Computed values

Task: estimate the transition-state theory on r²SCAN+rVV10 result for HfCl4 adsorbed on a full inhibitor layer of benzoic acid (bound by PhCOOH + OH* → C7H5O2* + H2O; 3.4 per nm²) on a-SiO2 (4.1 OH/nm²) (surface cell area 1.45 nm²) (remark: not checked against measurements; one patch of a glass that a learned potential made; the slab has a lower form; with estimated vibrations).
Answer: activation energy of non-dissociative desorption at 250 °C (Arrhenius) 1.02 eV, log10(ν_des / s⁻¹) for desorption of the intact molecule at 250 °C 18.0, decadic logarithm of the molecular desorption rate constant in s⁻¹ at 150 °C 5.8, decadic logarithm of the molecular desorption rate constant in s⁻¹ at 250 °C 8.1 and decadic logarithm of the molecular desorption rate constant in s⁻¹ at 350 °C 9.7

Task: estimate the transition-state theory on r²SCAN+rVV10 result for HfCl4 adsorbed on a full inhibitor layer of methanethiol (bound by MeSH + OH* → CH3S* + H2O; 3.3 per nm²) on amorphous HfO2 with 6.7 OH per nm² (1.19 nm² cell) (remark: not checked against measurements; one patch of a glass that a learned potential made; with estimated vibrations).
Answer: activation energy of non-dissociative desorption at 250 °C (Arrhenius) 1.48 eV, log10(ν_des / s⁻¹) for desorption of the intact molecule at 250 °C 17.7, decadic logarithm of the molecular desorption rate constant in s⁻¹ at 150 °C 0.0, decadic logarithm of the molecular desorption rate constant in s⁻¹ at 250 °C 3.4 and decadic logarithm of the molecular desorption rate constant in s⁻¹ at 350 °C 5.7

Task: estimate the transition-state theory on optB88-vdW//r²SCAN+rVV10 result for H2 adsorbed on a full inhibitor layer of trimethoxy(propyl)silane (bound by Si(nPr)(OMe)3 + H* → SiC5H13O2* + CH4O; 1.8 per nm²) on TiN(111), with a full layer of O in the places of the next N, and H on one O in three (1.62 nm² cell) (remark: r2SCAN+rVV10 missed its lab check on layers' densities and losses).
Answer: activation energy of non-dissociative desorption at 250 °C (Arrhenius) 0.06 eV, decadic logarithm of the molecular desorption rate constant in s⁻¹ at 150 °C 12.3, decadic logarithm of the molecular desorption rate constant in s⁻¹ at 250 °C 12.4, decadic logarithm of the molecular desorption rate constant in s⁻¹ at 350 °C 12.5 and decadic logarithm of the molecular desorption rate constant in s⁻¹ at 450 °C 12.5

Task: estimate the transition-state theory on r²SCAN+rVV10 result for tricarbonyl(trimethylenemethane)ruthenium adsorbed on a full inhibitor layer of aniline (bound by aniline → C6H6N* + ½ H2; 3.9 per nm²), less one molecule per cell, on bare copper(100) (surface cell area 1.01 nm²) (remark: not checked against measurements; with estimated vibrations).
Answer: activation energy of non-dissociative desorption at 250 °C (Arrhenius) 0.54 eV, log10(ν_des / s⁻¹) for desorption of the intact molecule at 250 °C 17.6, decadic logarithm of the molecular desorption rate constant in s⁻¹ at 150 °C 11.0 and decadic logarithm of the molecular desorption rate constant in s⁻¹ at 250 °C 12.3

Task: estimate the transition-state theory on optB88-vdW//r²SCAN+rVV10 result for bis(cyclopentadienyl)dimethylhafnium adsorbed on a full inhibitor layer of aniline (bound by aniline → C6H6N* + ½ H2; 2.7 per nm²), less one molecule per cell, on bare tungsten(110) (surface cell area 1.48 nm²) (remark: not checked against measurements; with estimated vibrations).
Answer: activation energy of non-dissociative desorption at 250 °C (Arrhenius) 1.03 eV, decadic logarithm of the molecular desorption rate constant in s⁻¹ at 150 °C 5.4, decadic logarithm of the molecular desorption rate constant in s⁻¹ at 250 °C 7.8 and decadic logarithm of the molecular desorption rate constant in s⁻¹ at 350 °C 9.4

Q: What does transition-state theory on optB88-vdW//r²SCAN+rVV10 give for methoxo(methyl)bis(methylcyclopentadienyl)hafnium adsorbed on bare ruthenium(0001) (surface cell area 1.01 nm²) (remark: not checked against measurements; crowded by its periodic images; the adsorbed molecule has a nearly broken bond)?
A: The activation energy of non-dissociative desorption at 250 °C (Arrhenius) is 1.82 eV, the decadic logarithm of the molecular desorption rate constant in s⁻¹ at 150 °C is -0.1, the decadic logarithm of the molecular desorption rate constant in s⁻¹ at 250 °C is 4.0, the decadic logarithm of the molecular desorption rate constant in s⁻¹ at 350 °C is 6.8 and the decadic logarithm of the molecular desorption rate constant in s⁻¹ at 450 °C is 8.8.